Simulation summary

When PbGeSnSSe2 (space group Amm2, no. 38) is calculated with r2SCAN, the E_f is -0.37 eV per atom.
We ran PBEsol on Be2Zn3CdSe2Te4 (space group C2, no. 5) (remark: doubtful) and found that its εs is 10.9.
When FePdPt2 (space group P4/mmm, no. 123) (uniaxial [110] strain of +0.75%) is calculated with PET-OMat-S (machine-learned potential) (remark: without LO-TO splitting), the top zone-centre optical mode is 205 cm^-1.
When Hg3In3As2PSe3 (space group Cm, no. 8) (ε_biax = +4.5% in the (010) plane) is calculated with PBEsol, the lowest ω_opt(Γ) (< 0 if imaginary) is 28.87 cm^-1.